Calculated properties

Crystal, Functional, Remark, "Mg 2p3/2 core-level binding energy of an interior atom about 3 Å below the surface (relative to vacuum, calibrated against one experimental peak) [eV]"
hydroxylated (111) surface of MgO with a bridging OH coverage of 13.1 nm⁻², r2SCAN ΔSCF on r2SCAN+rVV10 geometries, "its calibration, in a metal, may not carry over", 51.51